Relaxed structures from a DFT study of these cases:
- bis(N,N'-diisopropylacetamidinato)manganese adsorbed on methylated amorphous SiO2 (a model of SiOCH), with 2.8 Si-CH3 and 1.4 OH per nm²
- the reaction O-H* + Mn(iPr-amd)2 → O-Mn(iPr-amd)* + HiPr-amd (Mn(iPr-amd)2 = bis(N,N'-diisopropylacetamidinato)manganese) on methylated amorphous SiO2 (a model of SiOCH), with 2.8 Si-CH3 and 1.4 OH per nm²

They can include metastable forms and reference structures, such as a clean host or a free molecule. Learned potentials proposed many of the starting structures, and made any amorphous part.

A slab (C12H36MnN2O56Si29, net moment 5 μB), relaxed in r2SCAN+rVV10 with the first 34 atoms held:
136
Lattice="12.0481 0 0 -0.1842 12.0409 0 0 0 35" pbc="T T F"
H 6.495 8.504 6
H 1.397 2.37 6.221
H 5.891 4.253 6.189
H 11.44 11.547 6.236
O 0.269 11.59 6.618
O 0.771 2.226 6.933
O 8.161 3.645 7.092
H 10.634 4.226 7.212
Si 6.606 3.958 7.436
Si 6.571 8.685 7.449
Si 0.771 0.764 7.654
O 7.192 10.182 7.744
H 2.94 4.14 7.884
Si 9.444 3.98 8.027
O 5.941 2.668 8.148
O 7.549 7.546 8.092
O 5.076 8.57 8.086
O 2.237 0.405 8.21
O 6.488 5.182 8.481
O 9.145 0.083 8.704
O 11.695 0.874 8.784
O 9.067 5.368 8.81
O 3.884 10.753 8.875
O 9.703 2.679 8.951
Si 7.654 6.183 8.968
Si 7.948 10.878 9
Si 3.326 0.06 9.346
Si 10.2 1.178 9.301
Si 4.285 9.267 9.312
O 8.806 9.659 9.647
O 2.968 8.441 9.835
O 6.863 11.426 10.101
O 5.329 9.28 10.562
O 2.308 11.819 10.685
Si 3.019 4.297 9.33
O 3.021 5.893 9.464
O 4.473 1.163 9.662
Si 5.369 2.513 9.672
O 4.385 3.744 9.991
O 1.803 3.601 10.148
O 7.304 6.461 10.517
Si 2.851 7.022 10.575
O 6.53 2.62 10.819
O 10.323 1.086 10.902
Si 9.202 9.476 11.211
O 1.405 6.792 11.275
O 11.72 3.266 11.525
O 10.683 10.016 11.473
O 4.132 7.033 11.585
Si 1.289 3.318 11.66
O 9.017 7.963 11.719
Si 7.096 11.465 11.715
Si 10.462 2.336 11.923
O 9.034 3.159 11.858
Si 4.967 8.401 11.917
Si 7.58 2.408 12.043
Si 7.672 7.09 11.953
Si 1.995 0.297 12.128
O 7.937 0.842 12.068
O 8.173 10.343 12.095
O 1.956 1.93 12.21
O 0.31 11.826 12.328
O 6.405 7.963 12.519
O 1.68 4.578 12.638
Si 1.154 6.127 12.739
O 5.866 11.264 12.746
Si 11.414 10.611 12.784
O 3.972 9.251 12.867
O 7.998 5.966 13.043
O 11.691 6.137 13.333
O 0.251 9.364 13.315
O 2.724 11.623 13.267
O 10.754 1.834 13.409
O 7.088 2.748 13.552
O 1.927 7.181 13.725
H 9.217 3.873 13.766
O 10.377 11.249 13.862
Si 3.349 10.284 13.95
Si 1.125 8.476 14.35
Si 5.972 11.244 14.41
Si 10.373 0.719 14.531
O 9.165 4.28 14.641
Si 8.501 5.771 14.58
H 7.085 9.107 14.687
H 8.278 10.4 14.753
O 6.252 0.717 14.944
O 8.812 1.025 14.869
Si 7.41 1.856 14.923
Si 11.305 6.454 14.921
O 2.253 9.51 14.883
O 4.526 10.724 14.943
O 9.717 6.8 14.965
C 7.272 10.118 15.053
H 6.231 5.477 15.45
O 0.071 7.818 15.387
H 11.551 4.098 15.58
C 7.106 6.06 15.74
H 6.829 7.117 15.715
O 11.323 0.856 15.785
C 11.847 5.061 15.996
H 0.887 5.081 16.099
H 7.218 10.107 16.146
C 7.233 2.768 16.507
H 6.308 3.343 16.539
H 8.075 3.422 16.714
Mn 0.351 11.827 16.667
H 7.366 5.809 16.769
H 10.155 9.208 16.857
H 3.791 0.568 16.984
H 11.417 5.142 16.997
H 7.177 2.011 17.293
H 4.015 10.129 17.316
N 11.77 10.102 17.682
H 11.631 7.428 17.93
C 10.562 9.313 17.868
C 3.656 0.677 18.064
H 9.882 7.291 18.134
N 1.625 11.171 18.068
H 2.97 1.507 18.247
H 9.335 11.058 18.25
C 10.759 7.889 18.393
C 3.899 10.272 18.391
H 4.624 0.928 18.5
C 0.763 10.226 18.49
H 8.583 9.529 18.735
C 9.527 10.079 18.694
C 2.929 11.424 18.655
H 3.54 9.337 18.824
H 4.88 10.49 18.822
H 10.874 7.849 19.477
H 1.232 8.423 19.551
H 9.876 10.23 19.719
H 2.831 11.564 19.743
C 0.973 9.46 19.766
H 0.057 9.453 20.355
H 1.77 9.897 20.363

A slab (C4H20O56Si29), relaxed in r2SCAN+rVV10 with the first 34 atoms held:
109
Lattice="12.0481 0 0 -0.1842 12.0409 0 0 0 35" pbc="T T F"
H 6.495 8.504 6
H 1.397 2.37 6.221
H 5.891 4.253 6.189
H 11.44 11.547 6.236
O 0.269 11.591 6.618
O 0.771 2.226 6.933
O 8.161 3.645 7.092
H 10.633 4.226 7.212
Si 6.606 3.958 7.436
Si 6.571 8.685 7.449
Si 0.771 0.764 7.654
O 7.192 10.182 7.743
H 2.94 4.14 7.884
Si 9.444 3.98 8.027
O 5.941 2.668 8.147
O 7.549 7.546 8.092
O 5.076 8.57 8.086
O 2.237 0.405 8.21
O 6.488 5.182 8.481
O 9.145 0.083 8.704
O 11.695 0.874 8.784
O 9.067 5.368 8.81
O 3.884 10.753 8.875
O 9.703 2.679 8.951
Si 7.654 6.183 8.968
Si 7.948 10.878 9.001
Si 3.326 0.06 9.346
Si 10.2 1.178 9.301
Si 4.285 9.267 9.312
O 8.806 9.659 9.647
O 2.968 8.441 9.835
O 6.863 11.426 10.101
O 5.329 9.28 10.562
O 2.308 11.819 10.685
Si 3.015 4.298 9.331
O 3.016 5.893 9.466
O 4.473 1.163 9.661
Si 5.366 2.513 9.668
O 4.383 3.744 9.99
O 1.801 3.601 10.151
O 7.306 6.462 10.517
Si 2.852 7.023 10.578
O 6.537 2.623 10.807
O 10.322 1.087 10.904
Si 9.203 9.481 11.212
O 1.408 6.791 11.283
O 11.726 3.259 11.543
O 10.682 10.027 11.479
O 4.137 7.031 11.581
Si 1.298 3.315 11.667
O 9.019 7.967 11.719
Si 7.092 11.466 11.714
Si 10.464 2.334 11.926
O 9.037 3.156 11.867
Si 4.968 8.401 11.919
Si 7.577 2.412 12.035
Si 7.675 7.09 11.952
Si 2.006 0.293 12.134
O 7.931 0.846 12.072
O 8.177 10.352 12.095
O 1.965 1.928 12.213
O 0.315 11.831 12.335
O 6.409 7.964 12.517
O 1.681 4.576 12.644
Si 1.155 6.125 12.747
O 5.861 11.261 12.739
Si 11.432 10.606 12.787
O 3.975 9.246 12.869
O 8.004 5.961 13.035
O 11.691 6.134 13.342
O 0.262 9.354 13.3
O 2.738 11.614 13.259
O 10.75 1.822 13.419
O 7.068 2.766 13.534
O 1.926 7.171 13.739
H 9.206 3.88 13.762
O 10.39 11.244 13.873
Si 3.352 10.277 13.959
Si 1.131 8.477 14.353
Si 5.962 11.244 14.405
Si 10.311 0.693 14.495
O 9.157 4.276 14.642
Si 8.495 5.773 14.578
H 7.065 9.118 14.703
H 8.279 10.388 14.715
O 6.223 0.728 14.917
O 8.776 1.042 14.858
Si 7.363 1.874 14.906
Si 11.299 6.476 14.925
O 2.263 9.495 14.882
O 4.532 10.71 14.948
O 9.709 6.803 14.957
C 7.275 10.133 15.045
H 6.218 5.484 15.428
O 0.062 7.838 15.387
H 11.55 4.133 15.579
C 7.092 6.065 15.725
H 6.817 7.122 15.694
O 11.249 0.759 15.813
C 11.833 5.091 16.016
H 0.87 5.115 16.141
H 7.248 10.14 16.137
H 11.141 1.506 16.403
C 7.185 2.783 16.489
H 6.261 3.362 16.508
H 8.021 3.442 16.708
H 7.342 5.82 16.757
H 11.382 5.17 17.007
H 7.112 2.029 17.277

A slab (C12H36MnN2O56Si29, net moment 5 μB), relaxed in r2SCAN+rVV10 with the first 34 atoms held:
136
Lattice="12.0481 0 0 -0.1842 12.0409 0 0 0 35" pbc="T T F"
H 6.495 8.504 6
H 1.397 2.37 6.221
H 5.891 4.253 6.189
H 11.44 11.547 6.236
O 0.269 11.591 6.618
O 0.771 2.226 6.933
O 8.161 3.645 7.092
H 10.633 4.226 7.212
Si 6.606 3.958 7.436
Si 6.571 8.685 7.449
Si 0.771 0.764 7.654
O 7.192 10.182 7.743
H 2.94 4.14 7.884
Si 9.444 3.98 8.027
O 5.941 2.668 8.147
O 7.549 7.546 8.092
O 5.076 8.57 8.086
O 2.237 0.405 8.21
O 6.488 5.182 8.481
O 9.145 0.083 8.704
O 11.695 0.874 8.784
O 9.067 5.368 8.81
O 3.884 10.753 8.875
O 9.703 2.679 8.951
Si 7.654 6.183 8.968
Si 7.948 10.878 9.001
Si 3.326 0.06 9.346
Si 10.2 1.178 9.301
Si 4.285 9.267 9.312
O 8.806 9.659 9.647
O 2.968 8.441 9.835
O 6.863 11.426 10.101
O 5.329 9.28 10.562
O 2.308 11.819 10.685
Si 3.016 4.297 9.331
O 3.008 5.892 9.47
O 4.473 1.164 9.662
Si 5.369 2.514 9.672
O 4.385 3.746 9.989
O 1.802 3.6 10.152
O 7.303 6.461 10.517
Si 2.846 7.024 10.58
O 6.533 2.624 10.82
O 10.324 1.086 10.903
Si 9.199 9.479 11.213
O 1.405 6.798 11.294
O 11.722 3.261 11.537
O 10.679 10.02 11.475
O 4.131 7.032 11.584
Si 1.292 3.317 11.666
O 9.015 7.964 11.72
Si 7.094 11.467 11.713
Si 10.467 2.327 11.935
O 9.04 3.154 11.874
Si 4.964 8.401 11.915
Si 7.582 2.407 12.045
Si 7.67 7.089 11.951
Si 1.998 0.298 12.128
O 7.94 0.842 12.062
O 8.169 10.343 12.097
O 1.963 1.932 12.212
O 0.31 11.832 12.321
O 6.402 7.961 12.516
O 1.68 4.577 12.645
O 5.859 11.276 12.739
Si 1.156 6.124 12.755
Si 11.427 10.609 12.779
O 3.969 9.25 12.863
O 7.995 5.965 13.04
O 0.279 9.359 13.28
O 2.728 11.623 13.262
O 10.768 1.817 13.419
O 11.697 6.136 13.362
O 7.086 2.739 13.554
O 1.929 7.173 13.748
H 9.224 3.882 13.764
Si 3.35 10.287 13.947
O 10.399 11.234 13.875
Si 1.132 8.484 14.341
Si 5.969 11.237 14.402
Si 10.376 0.702 14.536
O 9.174 4.289 14.639
Si 8.501 5.777 14.577
H 7.097 9.103 14.555
O 8.808 1 14.849
H 8.273 10.392 14.789
Si 7.412 1.842 14.92
Si 11.298 6.493 14.938
O 2.259 9.509 14.883
O 4.528 10.716 14.939
O 6.256 0.704 14.954
O 9.707 6.82 14.954
C 7.256 10.08 15.014
H 6.231 5.482 15.447
O 0.057 7.87 15.386
C 7.107 6.062 15.74
H 6.835 7.119 15.719
O 11.288 0.842 15.819
H 11.454 4.174 15.752
H 0.875 5.105 16.104
C 11.832 5.144 16.071
H 7.145 9.975 16.095
C 7.261 2.756 16.505
H 6.348 3.351 16.542
H 8.116 3.395 16.706
H 7.371 5.805 16.766
H 9.572 8.993 16.776
H 11.478 5.335 17.087
H 3.271 10.32 17.209
Mn -0.129 11.884 17.17
H 7.194 2.001 17.293
H 3.402 0.025 17.456
H 8.586 11.321 17.459
C 9.496 8.702 17.826
H 10.291 7.979 18.024
H 8.533 8.208 17.977
C 3.38 11.106 17.955
H 4.408 11.093 18.325
N 10.899 10.597 18.488
C 8.519 10.933 18.479
H 7.539 10.471 18.61
N 1.038 10.983 18.552
C 9.638 9.927 18.728
C 0.009 10.285 19.053
C 2.385 10.923 19.089
H 8.602 11.777 19.166
H 2.559 9.935 19.537
H 2.617 0.938 19.745
H 0.791 8.421 19.728
H 9.57 9.603 19.776
C 0.188 9.244 20.118
C 2.58 11.984 20.173
H 11.284 8.843 20.454
H 3.588 11.937 20.591
H 0.72 9.656 20.977
H 1.863 11.859 20.986

A molecule (C8H18N2), relaxed in r2SCAN+rVV10:
28
C8H18N2
H 0.451 2.144 -1.145
C -0.939 1.324 -3.171
C -0.442 0.453 -2.028
C 0.71 -0.451 -2.46
N -0.067 1.312 -0.913
C 0.081 0.835 0.367
C 0.662 1.864 1.308
N -0.29 -0.358 0.637
C -0.217 -0.881 1.988
C -1.34 -1.896 2.172
C 1.145 -1.534 2.218
H -1.786 1.935 -2.86
H -0.145 1.99 -3.523
H -1.246 0.706 -4.015
H -1.255 -0.175 -1.658
H 1.057 -1.043 -1.615
H 1.542 0.147 -2.842
H 0.39 -1.131 -3.252
H 1.65 2.171 0.958
H 0.767 1.483 2.319
H 0.031 2.755 1.335
H -0.357 -0.094 2.744
H -1.327 -2.316 3.179
H -1.227 -2.708 1.451
H -2.31 -1.428 2.002
H 1.201 -1.99 3.209
H 1.95 -0.803 2.127
H 1.31 -2.31 1.468

A slab (C12H36MnN2O56Si29, net moment 5 μB), relaxed in r2SCAN+rVV10 with the first 34 atoms held:
136
Lattice="12.0481 0 0 -0.1842 12.0409 0 0 0 35" pbc="T T F"
H 6.495 8.504 6
H 1.397 2.37 6.221
H 5.891 4.253 6.189
H 11.44 11.547 6.236
O 0.269 11.59 6.618
O 0.771 2.226 6.933
O 8.161 3.645 7.092
H 10.634 4.226 7.212
Si 6.606 3.958 7.436
Si 6.571 8.685 7.449
Si 0.771 0.764 7.654
O 7.192 10.182 7.744
H 2.94 4.14 7.884
Si 9.444 3.98 8.027
O 5.941 2.668 8.148
O 7.549 7.546 8.092
O 5.076 8.57 8.086
O 2.237 0.405 8.21
O 6.488 5.182 8.481
O 9.145 0.083 8.704
O 11.695 0.874 8.784
O 9.067 5.368 8.81
O 3.884 10.753 8.875
O 9.703 2.679 8.951
Si 7.654 6.183 8.968
Si 7.948 10.878 9.001
Si 3.326 0.06 9.347
Si 10.2 1.178 9.301
Si 4.285 9.267 9.312
O 8.806 9.659 9.647
O 2.968 8.441 9.835
O 6.863 11.426 10.101
O 5.329 9.28 10.562
O 2.308 11.819 10.685
Si 3.016 4.298 9.331
O 3.013 5.893 9.469
O 4.473 1.163 9.663
Si 5.369 2.513 9.673
O 4.385 3.745 9.99
O 1.801 3.602 10.15
O 7.303 6.462 10.517
Si 2.848 7.024 10.579
O 6.531 2.622 10.823
O 10.325 1.086 10.902
Si 9.201 9.477 11.211
O 1.406 6.796 11.291
O 11.721 3.264 11.534
O 10.681 10.02 11.467
O 4.131 7.033 11.586
Si 1.291 3.319 11.663
O 9.017 7.963 11.72
Si 7.096 11.465 11.715
Si 10.466 2.329 11.931
O 9.039 3.155 11.869
Si 4.966 8.401 11.916
Si 7.582 2.406 12.046
Si 7.671 7.09 11.952
Si 1.998 0.301 12.127
O 7.939 0.841 12.063
O 8.171 10.342 12.096
O 1.961 1.933 12.21
O 0.312 11.83 12.323
O 6.404 7.963 12.517
O 1.682 4.577 12.643
O 5.865 11.269 12.746
Si 1.159 6.124 12.753
Si 11.425 10.607 12.774
O 3.971 9.254 12.863
O 7.993 5.964 13.041
O 0.274 9.356 13.276
O 2.732 11.631 13.262
O 10.764 1.819 13.414
O 11.701 6.136 13.361
O 7.092 2.739 13.557
O 1.934 7.176 13.742
H 9.225 3.882 13.763
Si 3.352 10.292 13.944
O 10.394 11.232 13.866
Si 1.132 8.484 14.335
Si 5.972 11.237 14.41
Si 10.381 0.701 14.532
O 9.177 4.29 14.638
Si 8.503 5.777 14.577
H 7.084 9.096 14.625
H 8.274 10.385 14.775
O 8.816 1.002 14.859
Si 7.419 1.842 14.924
Si 11.3 6.491 14.936
O 9.71 6.821 14.949
O 2.254 9.518 14.873
O 4.525 10.72 14.944
O 6.259 0.706 14.955
C 7.26 10.09 15.038
O 0.062 7.867 15.383
H 6.237 5.479 15.457
C 7.114 6.059 15.746
H 6.839 7.116 15.73
O 11.314 0.833 15.8
H 11.46 4.172 15.75
H 0.877 5.108 16.109
C 11.833 5.144 16.071
H 7.177 10.031 16.127
C 7.262 2.756 16.509
H 6.344 3.343 16.547
H 8.112 3.402 16.708
H 7.383 5.8 16.77
H 9.67 8.928 16.787
H 3.588 0.046 16.995
Mn 0.074 11.807 16.971
H 11.474 5.332 17.086
H 3.402 9.545 17.122
H 7.204 2.001 17.297
H 8.808 11.23 17.598
C 9.74 8.618 17.832
H 10.557 7.897 17.904
C 3.641 0.07 18.086
H 8.808 8.118 18.106
C 3.428 9.607 18.21
N 11.227 10.491 18.339
N 1.351 10.947 18.276
H 4.696 0.078 18.365
H 3.182 0.996 18.439
H 4.472 9.587 18.532
H 2.929 8.724 18.614
C 8.858 10.837 18.618
C 9.999 9.83 18.726
C 2.749 10.896 18.672
C 0.369 10.255 18.872
H 7.899 10.372 18.857
H 9.017 11.679 19.295
H 0.39 8.296 19.721
H 10.059 9.488 19.769
H 2.821 10.961 19.768
C 0.581 9.326 20.031
H 1.592 9.386 20.422
H -0.122 9.557 20.833

A slab (C20H54MnN4O56Si29, net moment 5 μB), relaxed in r2SCAN+rVV10 with the first 34 atoms held:
164
Lattice="12.0481 0 0 -0.1842 12.0409 0 0 0 35" pbc="T T F"
H 6.495 8.504 6
H 1.397 2.37 6.221
H 5.891 4.253 6.189
H 11.44 11.547 6.236
O 0.269 11.591 6.618
O 0.771 2.226 6.933
O 8.161 3.645 7.092
H 10.633 4.226 7.212
Si 6.606 3.958 7.436
Si 6.571 8.685 7.449
Si 0.771 0.764 7.654
O 7.192 10.182 7.743
H 2.94 4.14 7.884
Si 9.444 3.98 8.027
O 5.941 2.668 8.147
O 7.549 7.546 8.092
O 5.076 8.57 8.086
O 2.237 0.405 8.21
O 6.488 5.182 8.481
O 9.145 0.083 8.704
O 11.695 0.874 8.784
O 9.067 5.368 8.81
O 3.884 10.753 8.875
O 9.703 2.679 8.951
Si 7.654 6.183 8.968
Si 7.948 10.878 9.001
Si 3.326 0.06 9.346
Si 10.2 1.178 9.301
Si 4.285 9.267 9.312
O 8.806 9.659 9.647
O 2.968 8.441 9.835
O 6.863 11.426 10.101
O 5.329 9.28 10.562
O 2.308 11.819 10.685
Si 3.013 4.299 9.331
O 3.034 5.895 9.458
O 4.478 1.159 9.662
Si 5.368 2.512 9.67
O 4.375 3.734 9.994
O 1.786 3.625 10.153
O 7.299 6.472 10.512
Si 2.859 7.021 10.572
O 6.542 2.628 10.806
O 10.319 1.083 10.906
Si 9.196 9.481 11.215
O 1.414 6.786 11.27
O 10.669 10.044 11.476
O 11.73 3.234 11.576
O 4.138 7.031 11.583
Si 1.301 3.319 11.672
O 9.013 7.968 11.728
Si 7.086 11.466 11.713
O 9.046 3.141 11.9
Si 4.965 8.403 11.919
Si 10.469 2.306 11.958
Si 7.576 2.409 12.041
Si 7.666 7.09 11.951
Si 2.006 0.305 12.127
O 7.928 0.843 12.069
O 8.165 10.347 12.099
O 1.997 1.939 12.194
O 0.303 11.873 12.321
O 6.405 7.968 12.521
O 1.68 4.58 12.65
Si 1.15 6.127 12.733
O 5.848 11.273 12.733
Si 11.441 10.628 12.768
O 3.967 9.251 12.862
O 7.972 5.937 13.016
O 0.322 9.39 13.225
O 11.674 6.153 13.293
O 2.729 11.618 13.255
O 10.747 1.788 13.454
O 7.047 2.753 13.537
O 1.913 7.172 13.734
H 9.227 3.866 13.765
O 10.414 11.228 13.89
Si 3.339 10.281 13.952
Si 1.128 8.498 14.314
Si 5.947 11.248 14.396
Si 10.286 0.667 14.534
O 9.136 4.26 14.643
Si 8.475 5.754 14.556
H 7.052 9.12 14.685
H 8.263 10.393 14.72
O 8.735 0.998 14.839
O 6.188 0.727 14.931
H 1.647 1.364 14.872
Si 7.344 1.862 14.907
Si 11.276 6.517 14.867
O 9.681 6.804 14.891
O 2.26 9.495 14.879
O 4.521 10.705 14.942
C 7.256 10.133 15.034
H 2.582 2.852 15.109
O 0 7.91 15.308
H 6.2 5.484 15.42
C 2.02 2.065 15.618
C 7.083 6.051 15.719
H 6.823 7.111 15.704
H 11.45 4.232 15.765
O 11.141 0.743 15.901
H 0.911 5.144 15.954
C 11.868 5.209 16.003
H 3.783 0.979 16.113
H 1.152 2.512 16.106
H 7.216 10.135 16.126
H 9.69 9.147 16.358
C 7.2 2.761 16.5
H 6.306 3.384 16.532
C 2.889 1.345 16.638
H 10.8 1.141 16.74
H 8.07 3.372 16.725
H 7.337 5.786 16.747
H 11.606 5.461 17.032
N 2.142 0.228 17.192
H 7.092 1.998 17.276
H 3.859 3.183 17.287
H 8.968 7.859 17.329
H 3.022 8.311 17.318
C 9.637 8.72 17.359
H 4.582 11.864 17.435
H 1.345 7.852 17.606
H 10.641 8.371 17.622
C 3.335 2.328 17.724
H 4.36 10.144 17.753
Mn 0.015 11.55 17.774
C 2.545 11.284 17.864
H 10.448 3.566 17.988
C 4.035 11.145 18.038
H 0.125 3.219 18.126
C 2.299 8.061 18.097
H 8.147 10.058 18.09
H 2.461 2.705 18.262
N 10.065 10.887 18.32
C 9.165 9.746 18.372
N 1.685 10.424 18.413
H 3.999 1.855 18.451
N 10.855 0.974 18.631
H 2.635 7.153 18.606
C 11.254 3.367 18.698
C 9.939 0.013 18.85
C 2.122 9.218 19.085
H 4.299 11.291 19.089
H 11.383 4.247 19.332
H 8.291 1.283 19.381
H 7.708 11.599 19.354
C 10.946 2.126 19.515
C 8.664 0.284 19.604
H 3.083 9.389 19.591
H 0.132 8.66 19.663
H 8.426 8.256 19.762
C 9.095 9.12 19.767
H 9.996 2.293 20.039
H 0.94 1.707 20.079
C 1.094 8.847 20.145
H 10.086 8.784 20.075
H 8.732 9.824 20.516
C -0.023 1.876 20.57
H 8.832 0.231 20.683
H 1.389 7.946 20.686
H 0.96 9.661 20.86
H 11.79 0.988 21.16
H 0.079 2.727 21.248
